Crystal & Symmetry & Method & Result \\
\hline
CuMo$_8$ & I4/mmm, No. 139 & DFT-LDA & DOS within ~0.2 eV of E$_F$ 0.795 states/eV per atom \\
lithium cesium tungstate & I$\bar{4}$, No. 82 & evGW0@r2SCAN & theoretical bandgap energy 7.45 eV \\